Calculated properties

tetragonal InPdSn₄Y₂ (space group No. 123), +3% axial strain in the [110] direction by PBE => near-Fermi-level density of states (DOS, window half-width ≈ 0.2 eV) 0.520 states/eV per atom, E(ε) − E(0) 3.654 meV per atom, uniaxial stress (tension positive) 1.561 GPa